Formula, Case, Method, Remark, ¹³⁹La Fermi contact hyperfine coupling [MHz], Axial component T of the ¹³⁹La A-tensor (A∥ = a_iso + 2T) [MHz]
A-La2O3, "point defect Cu_La, charge -1, spin 1/2, about Cs symmetry, nucleus: La with 7 O at 2.36 to 2.82 Å, 4.03 Å from the atom with the most spin, mean of 2 alike", r2SCAN on HSE06 geometries, hardly checked against measurements for such a metal; the isotropic part lacks core polarization, 12.1, 2.57